According to WC, nickeline (nickel arsenide) (P6₃/mmc) (-1.5% biaxial strain in the (10-10) plane) has an average DOS within approximately ±0.2 eV of the Fermi level of 0.586 states/eV per atom, a ⟨v_F⟩ of 5.303 10⁵ m/s, a strain energy E_s of 3.690 meV atom⁻¹ and a direction-averaged in-plane stress σ_ip (positive for tension) of -2.838 GPa.
At the LDA level, Heusler CuNi₂Sn (-3% biaxial strain in the (111) plane) shows an average DOS within approximately ±0.2 eV of the Fermi level of 0.484 states/eV per atom, a ⟨v_F⟩ of 6.707 10⁵ m/s, a strain energy E_s of 25.34 meV atom⁻¹ and a direction-averaged in-plane stress σ_ip (positive for tension) of -10.86 GPa.
According to r2SCAN, Ta3Cr2Mo4 (P-3m1) (+2.25% uniaxial strain along [1-100]) has an average DOS within approximately ±0.2 eV of the Fermi level of 0.565 states/eV per atom, a strain energy E_s of 4.901 meV atom⁻¹ and a σ (uniaxial, tension positive) of 4.266 GPa.
According to r2SCAN, ZrGe2 (P6222) has an average DOS within approximately ±0.2 eV of the Fermi level of 0.389 states/eV per atom, a polycrystalline shear modulus in the Voigt-Reuss-Hill approximation of 91.92 GPa, an E_VRH of 219.9 GPa, a c11 of 245.7 GPa, a c12 of 50.28 GPa and a c13 of 44.93 GPa.